{"formula": "Pb2HfNbO6", "sg": "P4/mmm, no. 123", "xc": "WC", "density of states within about 0.2 eV of the Fermi level [states/eV per atom]": 0.367}